Calculated properties

Task: estimate the PBEsol on HSE06 geometries result for As on Hf's site in monoclinic HfO2 (P21/c) (charge -2, spin 1/2, about C1 symmetry, nucleus: O with 2 Hf at 1.96 to 1.97 Å, 2.6 Å from the atom with the most spin) (remark: this charge is never the stable one).
Answer: isotropic part of the ¹⁷O hyperfine tensor -25.7 MHz, ¹⁷O dipolar hyperfine coupling T (A∥ = a_iso + 2T) -4.66 MHz, oxygen-17 quadrupole coupling constant (QCC) 0.74 MHz and spin density integrated over the atom's Voronoi cell 0.040 electrons

Q: What does scalar-relativistic r²SCAN give for a neutral Pd atom interacting with a neutral Te atom in vacuum (b = 0 trajectory on the lowest electronic state found, as a function of relative translational energy) (remark: not checked against measurements)?
A: The r_min(E = 1000 eV) is 0.718 Å and the r_min(E = 3000 eV) is 0.519 Å.

Task: estimate the RPBE//rev-vdW-DF2 result for SiI3 on Mo(321) (remark: the same calculation in rev-vdW-DF2 missed its lab check; some starts fell apart, so it may be short-lived).
Answer: formation energy E_f with respect to gaseous HI, SiH4 and H2 -3.11 eV

Task: estimate the TASK on r²SCAN+rVV10 geometries result for an orthorhombic (Pca2_1) Hf0.5Zr0.5O2(001) ferroelectric capacitor with Mo(110) electrodes at zero bias (8 cation monolayers of ordered alloy, misfit taken up by straining the bcc Mo, abrupt interfaces, no domain walls, 1/2 ML of H added at the top interface (ML = one per outermost cation), downward polarization referred to cubic fluorite) (remark: the same calculation in HSE06 missed its lab check).
Answer: electron barrier height for polarization directed away from the interface 1.86 eV, electron barrier height for polarization directed toward the interface 1.72 eV, p-type SBH (polarization away from the interface) 3.47 eV and Schottky barrier for holes ΦBp (P toward the contact) 3.61 eV